crystal & space group & case & theory & result \\
\hline
monoclinic Sr2Ni3Te2O12 & C2, #5 & - & r²SCAN & formation energy -1.65 eV per atom \\
orthorhombic RbMnCoH6 & Imma, #74 & double counting: fixed, kelvin: 600 & PBEsol+DMFT at 600 K with a fixed double counting, paramagnetic & paramagnet's gap by DMFT 0.0 eV; paramagnet's largest lasting local moment along one axis by DMFT 3.8 μB; largest instantaneous local moment along one axis by DMFT 3.94 μB \\
L12 LuPt3 & - & - & r²SCAN & bulk modulus 202 GPa \\
hexagonal Ti2PbCBi2 & P63/mmc, #194 & - & r²SCAN & bulk modulus 81 GPa \\
KSbS2 & Fdd2 & - & HSE06+D3 & magnetic moment 0.00 μB per atom \\
monoclinic ThAsNSe2 & P21/m, #11 & - & r²SCAN & density 6.76 g/cm³; cohesive energy 4.89 eV/atom \\
orthorhombic Ni8O9 & Immm, #71 & - & r2SCAN+U & volume 9.5 Å³ per atom \\
triclinic Nb2I5Br3 & P1, #1 & gap: HSE06, wavelength: 589, thickness: 500 & an independent-particle absorption spectrum (r2SCAN+D4, shifted to HSE06's gap) & calculated height of the onset of absorption above the band gap 0.16 eV; spread of the onset of absorption between polarisations 0.20 eV; absorption coefficient at 589 nm 11.25 per μm; limiting solar efficiency of a film 500 nm thick 28.0 % \\